Calculated properties

compound & symmetry & system & theory & remark & result \\
\hline
interstitial H in a-InGaZnO4 cooled at a rate of 270 K ps⁻¹ & - & simulation cell of 168 atoms, sample ID 5 & HISS + transition-state theory with r2SCAN prefactors & a learned potential made the glass; the activation energy is too high, to judge by measurements & log10 D (cm²/s) at 100 °C, E_F at the CBM, with trapping in charge state -1 -24.6; log10 D (cm²/s) at 200 °C, E_F at the CBM, with trapping in charge state -1 -19.5; log10 D (cm²/s) at 300 °C, E_F at the CBM, with trapping in charge state -1 -16.1; log10 D (cm²/s) at 400 °C, E_F at the CBM, with trapping in charge state -1 -13.7 \\
amorphous form of In2O3 & - & O atom (bonded to 4 In; 2.46 Å from the defect) at interstitial H (charge -1; as a hydroxyl; nearest metals In at 2.6 Å, In at 2.7 Å, In at 2.8 Å, In at 2.8 Å and In at 2.9 Å) & LAK on r2SCAN geometries & such values missed their lab check; a learned potential made the glass; metals trap two of the electrons, and in HSE06 such forms are almost never as stable as charge +1; includes a lasting rearrangement of the glass & ¹⁷O QCC (C_Q) 3.80 MHz \\
Ge at the Σ13 (320)[001] STGB in fcc Cu & - & Γ = 1/0.69 atoms/nm² & PBEsol & only its sign in r2SCAN was checked against measurements & change in Griffith work of interfacial separation per solute atom (Rice-Wang, negative if embrittling), solute kept at the site where cleavage finds it -0.58 eV \\
monoclinic HfO2(-111) hydroxylated to 2.3 bridged and 2.3 terminal OH groups/nm² & - & C atom (in C2H6In; bonded to 3 H and In; one of 2 alike) of the adsorbed product of the step O-H* + InMe3 → O-InMe2* + CH4, adsorbed at an areal density of 0.76/nm² & PBEsol ΔSCF on r2SCAN+rVV10 geometries & not checked against measurements; the product may have lower forms & ΔE_B(C 1s) relative to gas-phase TMIn (C bound to 3 H and In) -0.54 eV \\
alpha-germanium & - & substitutional ruthenium (Ru_Ge), at the measured lattice, charge -1, spin 1/2, about C3v symmetry, nucleus: Ge with 4 Ge at 2.44 to 2.45 Å, 8.08 Å from the atom with the most spin, mean of 3 alike & PBEsol on HSE06 geometries & sensitive to the k-mesh; the isotropic part lacks core polarization & isotropic ⁷³Ge hyperfine constant -7.47 MHz; uniaxial part (A∥ − A_iso)/2 of the Ge-73 hyperfine tensor -0.20 MHz \\
F diffusion along the Σ7 (321)[-111] symmetric tilt grain boundary in bcc Mo & - & - & RPBE & the same calculation in r2SCAN missed its lab check & segregation energy referenced to the solute's lowest-energy site in bulk Mo (negative values favor segregation) -2.40 eV \\
HfN & Fm-3m & Y migration by the vacancy mechanism, on Hf's site, paired with a vacancy of Hf & optB86b-vdW on r2SCAN geometries & not checked against measurements & vacancy–solute binding energy, positive for attraction 0.03 eV \\
Al2O3 on SiO2 (both amorphous) & - & O atom (bonded to 2 Si at 1.59 to 1.62 Å with an angle of 143°; 3.4 Å from the defect's centre; 1.0 Å into the amorphous SiO2 from the interface) at interstitial H (charge +1; 2.3 Å into the amorphous SiO2 from the interface) in a stack & r2SCAN ΔSCF on HSE06 geometries & atoms' shifts narrowly missed their lab check; one small model of the interface; includes a wider rearrangement of the stack; includes this model's interface dipole & O 1s XPS peak shift toward higher binding energy from the average position inside the amorphous Al2O3 before the defect is introduced 1.03 eV \\
tungsten disilicide & I4/mmm & (111)-oriented surface, C11b structure, 16.3 Å slab, Si-terminated on both sides, cleaved at the 0.37 Å interlayer spacing, relaxed in a 1×1 cell, Si atom 1.30 Å below the topmost atom & r²SCAN & - & vertical shift from the bulk lattice site (positive towards the vacuum) -0.01 Å; in-plane displacement from the bulk position 0.00 Å; QTAIM atomic charge -0.09 e; shortest Si-Si interatomic distance 2.516 Å \\
shorted MIM capacitor with a wurtzite Al0.67Sc0.33N(0001) dielectric and Mo(110) electrodes & - & 8 cation planes thick, ordered alloy with zigzag chains of the rarer cation, bcc Mo strained to fit the film, abrupt single-domain model, with Hf in place of all the outermost cations at its top interface, polarized away from the top interface, planes counted from the interface that the polarization points away from & r2SCAN+rVV10 & not checked against measurements & cation–anion polar displacement along the film normal in cation plane 7 0.52 Å; cation–anion polar displacement along the film normal in cation plane 8 0.55 Å \\
beta-Si3N4 & P63/m & H on N's site, 2c (on the threefold axis) N site, neutral, H relaxed off the site & HSE06 (partly with r2SCAN force constants) + T-matrix & not checked against measurements; this method makes the pure crystal's conductivity far too high; rough, as an atom is too loosely held to be harmonic & lowest resonance frequency of phonon scattering from scattering phase shifts, sharp and broad resonances alike 5.0 THz \\
amorphous In-Ga-Zn oxide (In:Ga:Zn = 2:1:1) & - & In atom (neighbours O at 2.13, 2.19, 2.20, 2.23 and 2.25 Å; H at 1.79 Å; nearest metal In at 2.93 Å; 1.79 Å from the defect) at an O vacancy holding two H (charge 0; as two H on metals; the missing O was bonded to 1 In, 2 Ga and 1 Zn; nearest metals Ga at 1.7 Å, Zn at 1.8 Å, In at 2.2 Å, Ga at 3.1 Å and In at 3.7 Å) & HSE06 on r2SCAN geometries & such values missed their lab check, which had only other elements; a learned potential made the glass & ¹¹⁵In nuclear quadrupole coupling constant (C_Q) 220 MHz; electric-field-gradient (EFG) asymmetry η 0.54 \\
amorphous ZrO2 on amorphous Al2O3 & - & O atom (bonded to 3 Zr at 2.12 to 2.26 Å; 4.5 Å from the defect's centre; 3.6 Å into the amorphous ZrO2 from the other interface) at an O vacancy (charge +2; 4.1 Å into the amorphous ZrO2 from the interface) in a stack & HSE06 ΔSCF & atoms' shifts narrowly missed their lab check; one small model of the interface; includes a wider rearrangement of the stack & O 1s XPS peak shift toward higher binding energy from the average position inside the amorphous ZrO2 before the defect is introduced 0.07 eV \\
reaction Ni(CH2CHCH2)(Cp)* + H* → Ni(Cp)* + CH3CHCH2* on Ni-terminated δ-Ni2Si(100) (axes b < a < c) precovered with 7.6 H per nm² & - & 1.05 nm² of surface per periodic cell & rev-vdW-DF2 & the layer rearranges into a higher form than its reference, and a lower one may exist; the barrier may be too low, as DFT didn't follow the whole path; DFT didn't follow the whole path & Ni-C bond length in the transition state (breaking bond) 2.13 Å; transition-state C–H distance for the bond being formed 1.61 Å; transition-state imaginary-mode wavenumber with immobile slab atoms, sign dropped 380 cm⁻¹; Bader charge on the adsorbate in the transition state (net) -0.34 e; ZPE(TS) − ZPE(reactant state) -0.02 eV \\
2H-WSe2 (P63/mmc) with 6.25% of the Se atoms replaced by Sb (2.0×10²¹ cm⁻³) & - & layered bulk, neutral dopants in a periodic supercell, undoped r2SCAN+rVV10 lattice parameters, without SOC & HSE06 on r2SCAN+rVV10 geometries & this method missed its lab check & computed shift in bandgap energy from the undoped to the doped crystal (host-like band edges) -0.156 eV \\
wurtzite-structure ZnO containing 16.7 at.% lithium and 16.7 at.% gallium relative to total cations & - & zero stress, one Zn32Li8Ga8O48 special quasirandom structure (SQS), single-domain & r2SCAN+rVV10 & not checked against measurements & stress-form piezoelectric constant (e33) 1.33 C m⁻²; stress-form piezoelectric constant (e31) -0.59 C m⁻²; stress-form piezoelectric constant (e15) -0.51 C m⁻²; effective piezoelectric stress coefficient e31,f of a clamped film -1.25 C m⁻² \\
freestanding AlN thin film with (110) surfaces and 10 cation layers derived from the Fm-3m rocksalt structure & - & 2×2 slab, coverage of 2 HF per 46 Å² on each face & one-shot HSE06 on r2SCAN+rVV10 orbitals and geometries & not checked against measurements & γ_surf (mean of both faces, relative to the crystal and free HF at 0 K) 0.7 J m⁻²; formation energy from bulk wurtzite (P63mc) and free HF molecules at 0 K 416.2 meV per cation; energy of the parent crystal relative to bulk wurtzite (P63mc) 314.4 meV per cation; ΔE_ads per HF vs. the bare slab (exothermic if negative) -4.039 eV \\
zirconium monocarbide & Fm-3m & cadmium-on-carbon substitution (Cd_C), element-rich limits at μ_i = μ_i(pure element) or where a vacancy formation energy reaches zero, other compounds neglected & RPBE on r2SCAN geometries & not checked against measurements & heat of solution of bulk cadmium at the Zr-rich limit 4.16 eV; heat of solution of bulk cadmium at the C-rich limit 5.03 eV \\
clean Ru(10-10) single-crystal surface & - & ordered monolayer of the carboxylic acid C5H10O2 (R-COOH → RCOO* + ½ H2, R = butyl), 3.49 × 10¹⁴ molecules/cm², 2 per cell & BEEF-vdW on rev-vdW-DF2 geometries & this kind of calculation missed its lab check; such changes were mostly too negative & work-function modification Δϕ due to the coating -1.11 eV \\
aqueous conversion of [WO(C6H4O2)(OH)(H2O)2] (distorted octahedral, doublet, ligand bound by 2 phenolic O) to [WO(C6H4O2)(OH)(H2O)] (trigonal bipyramidal, doublet, ligand bound by 2 phenolic O) & - & balanced by liquid water; ligand, in any protonation state: catecholate & ωB97M-V/SMD//B3LYP-D4 with no outer waters & not checked against measurements & standard ΔG at 25 °C 1.5 kJ mol⁻¹ \\
reaction Ir(EtCp)(chd)* → Ir(cyclo[CH2CHCHCHCHCH])(EtCp)* + H* on Ir(211) precovered with 7.7 NH per nm² & - & 1.82 nm² cell, chd: 1,3-cyclohexadiene & harmonic transition-state theory on optB88-vdW//rev-vdW-DF2 & the same calculation in rev-vdW-DF2 missed its lab check on clean surfaces' barriers; an adsorbate's ring lies on the surface, and has nearly left its metal; may be too fast, as any rise to the separated fragments isn't counted & lg(k_fwd/s⁻¹) at 200 °C 4.9; lg(k_fwd/s⁻¹) at 300 °C 6.2; lg(k_fwd/s⁻¹) at 400 °C 7.2 \\
gaseous La(iPrCp) & - & name: (isopropylcyclopentadienyl)lanthanum & CCSD(T)//ωB97X-D3(BJ) & not checked against measurements; a ground state's spin is unsure & adiabatic IE with rearrangement upon ionization 4.63 eV \\
unsupported 6-cation-layer slab model of the rutile (P42/mnm) SnO2 (110) surface & - & (2×1) slab cell, clean, 2 Al-for-Sn substitution and 1 V_O per 43 Å² surface unit cell, dopants at the slab centre & r2SCAN+rVV10 & not checked against measurements; the k-mesh can miss a band edge & ionization energy of the surface with the higher vacuum level 7.77 eV; ionization energy (IE) on the side with the lower vacuum energy 7.69 eV; electron affinity (EA) at the higher-vacuum-level face 6.43 eV; electron affinity of the surface with the lower vacuum level 6.35 eV; computed E_gap (counting any surface states) 1.3 eV \\
hexagonal gallium(III) nitride & - & manganese-on-gallium substitution next to a missing nitrogen atom (Mn_Ga–v_N), charge +3, spin 2, about Cs symmetry, nucleus: Ga with 4 N at 1.92 to 1.95 Å, 3.26 Å from the atom with the most spin, mean of 2 alike & PBEsol on HSE06 geometries & the isotropic part lacks core polarization & isotropic hyperfine parameter a(⁶⁹Ga) 22.0 MHz; b(⁶⁹Ga) (axial hf term, A∥ = a + 2b) 1.60 MHz \\